When monolayer NbOFCl (NbOI$_{2}$ type, ordered Cl/F bridges, metals paired across the chlorine bridges) (second-lowest form kept from a search in a 2×1 cell, on the polar form's lattice, space group P2/m) is calculated with r²SCAN+rVV10 (remark: not checked against measurements; only roughly relaxed, and may have returned to the polar or another known form), the energy relative to the polar phase is -5 meV per 8-atom cell, the magnitude of the electrostatic potential step across it is 0.00 V and the distance between the top and bottom atomic planes is 3.90 Å.